Simulation summary

crystal; case; theory; remark; shortest bond length Hf-O [Å]; longest bond length Hf-O [Å]; bond length Hf-O (to the adsorbate) [Å]
clean surface of HfO₂ in the amorphous phase; "surface Hf atom (bonded to 5 O, and to O of the adsorbate; 1.7 Å below the adsorbate-free surface's top heavy atom) beside reacted acetic acid (split into C2H3O2 (on Hf) and H (on O)), coverage 0.84 per nm²"; r2SCAN+rVV10; "one small patch, and a learned potential made the glass; other products may be lower"; 2.05; 2.21; 2.01